| formula | symmetry | case | method | remark | result |
|---|---|---|---|---|---|
| As dangling bond backed by one As atom, one Ga atom and one In atom near the Al<sub>2</sub>O<sub>3</sub> interface with the As-terminated (001) face of In<sub>0.5</sub>Ga<sub>0.5</sub>As | - | 1.4 Å into the In0.5Ga0.5As from interface 2, the lower As-terminated (001) face of In0.5Ga0.5As against Al2O3, total charge 0, reaction: among the atoms of As-H + HF, a step that breaks As-H, As-H and Al-F and forms As-F and H-H | r²SCAN+rVV10 | one path at one site in one model; a more direct path may be much lower; the end is hardly a minimum; the climb out of an intermediate well exceeds this barrier; more than one step, with one saddle converged; not checked against measurements | reverse barrier 0.01 eV |
| amorphous Ga-Zn-O with Ga:Zn = 2:1 | - | H atom (neighbours Ga at 1.61 Å (which has 4 O), Zn at 1.87 Å (4 O); nearest O at 2.43 and 2.46 Å) at an O vacancy with one H 2.5 Å away (charge -1; as H on metal; the missing O was bonded to 2 Ga and 2 Zn; the metals nearest to the vacant site are Zn at 1.6 Å, Ga at 2.1 Å, Ga at 2.2 Å, Zn at 2.4 Å and Ga at 3.6 Å) | r2SCAN meta-GGA | such values missed their lab check, which had only other elements; a learned potential made the glass; metals trap two of the electrons | ²H NMR quadrupolar coupling parameter C_Q 0.078 MHz; quadrupolar asymmetry 0.23 |
| bare InP(110) | - | etch step CF4(g) → CF3 (on 1 P) + F (on 1 In) (CF4 breaking its C-F bond), 1.47 nm² cell | r²SCAN+rVV10 | - | ΔZPE of activation from the adsorbed state -0.08 eV; ZPE correction to E<sub>TS</sub> (referenced to separated reactants) -0.06 eV; ZPE contribution to the adsorption energy of the unreacted adsorbed state 0.01 eV; ΔZPE of reaction (separated reactants → product) -0.03 eV |
| polar o-Hf<sub>0.5</sub>Zr<sub>0.5</sub>O<sub>2</sub> co-doped on the cation sublattice with Y (6.25%) and W (3.12%) | - | stress-free, one quasi-random Zr15Hf14Y2WO64 cell | DFT-LDA | not checked against measurements | one third of the trace of the optical dielectric tensor 5.37 |
| W | Im-3m, cubic | Zn randomly substituted for W, 6.0 per 100 lattice sites, atoms at rest, averaged over directions | PBEsol + Kubo-Greenwood | spin-orbit coupling, which is left out, would probably raise it | residual resistivity ρ<sub>0</sub> 48.6 μΩ-cm; concentration-normalised residual resistivity of the defects 8.1 μΩ cm per % of sites |
| Si–Ge scission in SiGe by F⁻(aq) with NH<sub>4</sub>⁺(aq) (cluster model: SiH(GeH<sub>3</sub>)<sub>2</sub>-GeH<sub>3</sub>) | - | 3 further explicit waters, etchant at 1 mol/L, its parts already together, associative path | ωB97M-V/SMD//B3LYP-D4 | this method missed its lab check; ωB97M-V's barriers for Ge and SiGe are far above those from measured etch rates | gas-phase electronic energy term in the Gibbs free energy barrier ΔG‡ at 25 °C 47.7 kJ mol⁻¹; continuum solvation contribution to ΔG‡ at 25 °C 1.5 kJ mol⁻¹; ΔZPVE term in ΔG‡ (25 °C) -8.6 kJ mol⁻¹; thermal correction to ΔH‡ at 25 °C (ZPE not included) 1.8 kJ mol⁻¹; −TΔ‡S (25 °C) 50.8 kJ mol⁻¹ |
| bromellite (BeO) | - | Va<sub>O</sub>-mediated C<sub>O</sub> diffusion, path: the lowest for long-range travel within one plane, charge -2 | r2SCAN meta-GGA | a rival form or path lies close; not checked against measurements | minimum eigenvalue of ΔP<sub>ij</sub> = P<sub>ij</sub>(saddle) − ⟨P<sub>ij</sub>(ground state)⟩, averaged over orientations, P being the elastic dipole tensor (positive for expansion) 0.1 eV; middle eigenvalue of ΔP = P<sub>saddle</sub> − ⟨P<sub>ground</sub> state⟩, with ⟨ ⟩ the average over orientations (positive for lattice expansion) 9.1 eV; largest eigenvalue of ΔP<sub>ij</sub> = P<sub>ij</sub>(saddle) − ⟨P<sub>ij</sub>(ground state)⟩ averaged over orientations (positive for lattice expansion) 17.0 eV |
| amorphous phase of In-Ga-Zn-O with 2:3:1 cation stoichiometry | - | In atom (bonded to 6 O; 3.80 Å from the defect) at an O vacancy holding one H (charge -1; as H on metal; the missing O was bonded to 1 In and 2 Ga; nearest metals In at 1.8 Å, Ga at 1.8 Å, Ga at 2.4 Å, Zn at 2.8 Å and In at 2.9 Å) | LAK on r²SCAN geometries | such values missed their lab check, which had only other elements; a learned potential made the glass; metals trap two of the electrons, and in HSE06 such forms are almost never as stable as charge +1 | ¹¹⁵In NQCC (C_Q) -254 MHz |
| Al3 Ni2 | P-3m1, trigonal | free-standing [0001] nanowire (d = 0.84 nm), 20 atoms per repeat, as Al12Ni8 | r2SCAN meta-GGA | - | average relaxation-induced bond strain with respect to the ideal as-cut geometry -1.2 %; largest center-to-center distance between atoms across the nanowire 6.8 Å |
| monoclinic HfO2 | P21/c | Ca on Hf's site next to a vacancy of O, charge +1, spin 1/2, on the O site with 3 Hf at a mean 2.08 Å, about C1 symmetry, nucleus: O with 2 Hf at 1.98 to 2.06 Å and 1 Ca at 2.25 Å, 2.81 Å from the atom with the most spin | DD-PBE0 on HSE06 geometries | this charge is never the stable one | ¹⁷O Fermi contact term -6.04 MHz; electron–nuclear dipolar coupling constant T for ¹⁷O (A∥ = A<sub>iso</sub> + 2T) -6.49 MHz; quadrupolar coupling constant χ of oxygen-17 1.58 MHz; Voronoi spin population of the atom 0.036 electrons |
| gaseous AsH2(NiPr2) | - | name: (diisopropylamino)arsine | G0W0@ωB97X-D3(BJ)//ωB97X-D3(BJ) | - | binding energy of the occupied level numbered 13 from the HOMO, degenerate sets counted once 16.5 eV; binding energy of the occupied level numbered 14 from the HOMO, degenerate sets counted once 17.8 eV; binding energy of the occupied level numbered 15 from the HOMO, degenerate sets counted once 19.7 eV |
| AlN(10-10) surface with every topmost Al capped by one NH<sub>2</sub> and every topmost N by one H | - | C atom (bonded to 3 H and Ga; C-Ga 2.00 Å; one of 2 alike) of intact adsorbed GaMe3, coverage 1.08 per nm² | PBEsol ΔSCF on r²SCAN+rVV10 geometries | its lab check passed, but had no case like this | BE(C 1s) relative to E<sub>vac</sub> of the surface prior to adsorption (single-line experimental calibration) 287.51 eV |